- tetragonal Sc<sub>3</sub>BC<sub>3</sub> in P4/mmm, tetragonal, neutral Sc vacancy (6-fold site), 28 atoms/cell: r2SCAN density of states within about 0.4 eV of the Fermi level 0.200 states/eV per atom
- orthorhombic Nb<sub>4</sub>WCr<sub>3</sub>N<sub>4</sub> in Amm2, orthorhombic, neutral N vacancy (site 3 of 3), 24 atoms/cell: LDA density of states within about 0.4 eV of the Fermi level 0.455 states/eV per atom